Calculated properties

With r²SCAN molecular dynamics, we obtain for one impact of a neutral 25 eV H atom on fluorinated (-111) surface of monoclinic HfO₂ with 18.3 fluorine atoms per square nanometer (incident along the normal, on a line that passes 1.14 Å from F 1.0 Å above the top and 1.30 Å from Hf 0.5 Å below the top, slab at 0 K) (remark: not checked against measurements; the slab is thin for this impact; one trajectory, not a mean) a kinetic energy of the transmitted H of 20.51 eV, a share of its energy that the transmitted H keeps of 82.1 %, an exit angle of the transmitted H (from the normal) of 33 degrees and a scattering angle of the transmitted H (from its incident direction) of 33 degrees.